crystal, system, functional, remark, initial-state O 1s binding energy relative to the average for oxygen in the defect-free film [eV], change in the atom's initial-state O 1s binding energy on introducing the defect [eV]
amorphous InGaZnO4, "O atom (bonded to 5 Zn; 3.06 Å from the defect) at interstitial H (charge -1; as a hydroxyl; nearest metals Zn at 2.5 Å, Ga at 2.7 Å, Zn at 2.7 Å, In at 2.8 Å and Zn at 2.8 Å)", DFT-r2SCAN, "not checked against measurements; a learned potential made the glass; metals trap two of the electrons, and in HSE06 such forms are almost never as stable as charge +1; includes a lasting rearrangement of the glass; without the cell's charged background, about 0.2 eV higher per unit of positive charge; with the core hole its sign may differ", 0.39, 0.13
amorphous InGaZnO_x (In/Ga/Zn molar ratio 5/1/3), "O atom (bonded to 2 In and 2 Zn; to 3 In and 2 Zn without the defect; 2.88 Å from the defect) at an O vacancy holding one H (charge -1; as H on metal; the missing O was bonded to 3 In and 1 Zn; nearest metals In at 1.9 Å, Zn at 2.3 Å, In at 2.3 Å, In at 2.5 Å and In at 3.7 Å)", DFT-r2SCAN, "not checked against measurements; a learned potential made the glass; it may ionize in a larger cell; metals trap two of the electrons, and in HSE06 such forms are almost never as stable as charge +1; without the cell's charged background, about 0.2 eV higher per unit of positive charge; with the core hole its sign may differ", -0.37, -0.20
amorphous InGaZnO_x (In/Ga/Zn molar ratio 4/2/3), "O atom (bonded to 2 In, 1 Ga and 1 Zn; 3.73 Å from the defect) at interstitial H (charge -1; as H on metal; nearest metals In at 1.8 Å, In at 2.0 Å, Ga at 2.1 Å, In at 2.6 Å and In at 3.5 Å)", DFT-r2SCAN, "not checked against measurements; a learned potential made the glass; usually not the lowest form at this charge; without the cell's charged background, about 0.2 eV higher per unit of positive charge; with the core hole its sign may differ", -0.07, 0.00
amorphous In-Zn oxide (In:Zn = 1:1), "O atom (bonded to 1 In and 3 Zn; 3.17 Å from the defect) at an O vacancy (charge 0; the missing O was bonded to 3 In and 1 Zn; nearest metals Zn at 1.9 Å, In at 2.1 Å, In at 2.2 Å, In at 2.7 Å and Zn at 3.3 Å)", DFT-r2SCAN, not checked against measurements; a learned potential made the glass; the structure isn't a minimum in HSE06; it may ionize in a larger cell; with the core hole its sign may differ, -0.06, 0.15
amorphous In-Ga-Zn oxide (In:Ga:Zn = 1:2:1), "O atom (bonded to 1 In, 1 Ga and 1 Zn; 3.53 Å from the defect) at an O vacancy holding two H (charge +2; as one H on metal and a hydroxyl; the missing O was bonded to 1 In, 2 Ga and 1 Zn; nearest metals Zn at 1.8 Å, In at 2.0 Å, Ga at 2.4 Å, Ga at 2.8 Å and Ga at 3.2 Å)", DFT-r2SCAN, "not checked against measurements; a learned potential made the glass; includes a lasting rearrangement of the glass; without the cell's charged background, about 0.2 eV higher per unit of positive charge; with the core hole its sign may differ", -0.19, -0.01
amorphous gallium zinc oxide with an atomic Ga:Zn ratio of 5:1, "O atom (bonded to 2 Ga and 1 Zn; 3.17 Å from the defect) at interstitial H (charge +1; as a hydroxyl; nearest metals Ga at 2.3 Å, Ga at 2.4 Å, Zn at 2.4 Å, Ga at 2.7 Å and Ga at 2.8 Å)", DFT-r2SCAN, "not checked against measurements; a learned potential made the glass; without the cell's charged background, about 0.2 eV higher per unit of positive charge; with the core hole its sign may differ", 0.20, 0.29
amorphous InGaZnO_x (In/Ga/Zn molar ratio 1/1/2), "O atom (bonded to 2 Ga and 1 Zn; 3.51 Å from the defect) at interstitial H (charge -1; as H on metal; nearest metals Zn at 1.8 Å, In at 1.9 Å, Zn at 2.9 Å, Ga at 3.0 Å and Zn at 3.2 Å)", DFT-r2SCAN, "not checked against measurements; a learned potential made the glass; usually not the lowest form at this charge; without the cell's charged background, about 0.2 eV higher per unit of positive charge; with the core hole its sign may differ", 0.25, -0.23
amorphous-phase Ga2O3, "O atom (bonded to 3 Ga; 2.81 Å from the defect) at interstitial H (charge -1; as a hydroxyl; nearest metals Ga at 2.2 Å, Ga at 2.7 Å, Ga at 3.0 Å, Ga at 3.2 Å and Ga at 3.3 Å)", DFT-r2SCAN, "not checked against measurements; a learned potential made the glass; metals trap two of the electrons, and in HSE06 such forms are almost never as stable as charge +1; includes a lasting rearrangement of the glass; without the cell's charged background, about 0.2 eV higher per unit of positive charge; with the core hole its sign may differ", -0.08, 0.33
amorphous InGaZnO_x (In/Ga/Zn molar ratio 2/1/1), "O atom (bonded to 3 In; 2.99 Å from the defect) at an O vacancy (charge +2; the missing O was bonded to 4 In; nearest metals In at 2.1 Å, In at 2.2 Å, In at 2.6 Å, In at 2.9 Å and In at 3.5 Å)", DFT-r2SCAN, "not checked against measurements; a learned potential made the glass; without the cell's charged background, about 0.2 eV higher per unit of positive charge; with the core hole its sign may differ", -0.39, -0.03